Calculated properties

Crystal; Space group; Theory; Highest spin magnetic moment among all atomic sites [μ_B]
NaNi2P2O8; #14; r²SCAN; 1.530